Calculated properties

RPBE//r²SCAN+rVV10 run on sixfold-coordinated site on the α-AlF3 (01-12) surface, reaction Al* + 3 F* + CH3CN(g) → Al vacancy + AlF3(CH3CN)(g) at a top Al atom (originally bonded to 6 F), 1.92 nm^2 surface supercell (remark: not checked against measurements) finished: overall reaction energy per atom removed = 2.18 eV
rev-vdW-DF2//r²SCAN+rVV10 run on HfF4(s) (space group C2/c), etch reaction HfF4(s) + 3 Hdmae(g) → HfF(dmae)3(g) + 3 HF(g) (dmae = 2-dimethylaminoethoxide) (remark: only r2SCAN+rVV10 has a lab check's verdict) finished: overall reaction energy per atom removed = 2.05 eV
RPBE//r²SCAN+rVV10 run on PdCl2(s) (space group Pnnm), etch reaction PdCl2(s) + 2 PEt3(g) → PdCl2(PEt3)2(g) (remark: only r2SCAN+rVV10 has a lab check's verdict) finished: overall reaction energy per atom removed = -2.32 eV
RPBE//r²SCAN+rVV10 run on LaCl3(10-10), reaction La* + 3 Cl* + 3 Htfac(g) → La vacancy + La(tfac)3(g) + 3 HCl(g) (tfac = trifluoroacetylacetonate) at a top La atom (originally bonded to 8 Cl), 1.96 nm² cell (remark: r2SCAN+rVV10 missed its lab check on which materials etch) finished: overall reaction energy per atom removed = 1.68 eV
ωB97M-V//r²SCAN+rVV10 run on SnF4(001), reaction Sn* + 4 F* + 4 Zn(C2H5)2(g) → Sn vacancy + Sn(C2H5)4(g) + 4 ZnF(C2H5)(g) at a top Sn atom (originally bonded to 6 F), 1.65 nm^2 surface supercell (remark: r2SCAN+rVV10 missed its lab check on which materials etch) finished: overall reaction energy per atom removed = 2.35 eV
HSE06-D3(BJ)//r²SCAN+rVV10 run on fluorine-terminated m-HfO2(-111) with a F surface density of 18.3 nm⁻², reaction Hf* + 4 F* + 3 HCl(g) → Hf vacancy + HfFCl3(g) + 3 HF(g) at a top Hf atom (originally bonded to 6 F; already out on the surface, 6.3 Å from its lattice site), restructured surface, 1.31 nm² supercell (remark: r2SCAN+rVV10 missed its lab check on which materials etch; the surface has many rebuilt forms, and lower ones may exist; the surface is metastable, as it has a lower form) finished: overall reaction energy per atom removed = 2.84 eV
r²SCAN+rVV10 run on amorphous HfOF2 model, reaction Hf* + 4 F* + 3 Hacac(g) → Hf vacancy + HfF(acac)3(g) + 3 HF(g) at a top Hf atom (originally bonded to 6 F), 1.39 nm^2 surface supercell (remark: this method missed its lab check on which materials etch; one site of one small amorphous model) finished: overall reaction energy per atom removed = 2.64 eV
RPBE//r²SCAN+rVV10 run on β-ZrF4(-111), reaction Zr* + 4 F* + 4 SiI4(g) → Zr vacancy + ZrI4(g) + 4 SiFI3(g) at a top Zr atom (originally bonded to 6 F), 1.80 nm² cell (remark: r2SCAN+rVV10 missed its lab check on which materials etch) finished: overall reaction energy per atom removed = -0.01 eV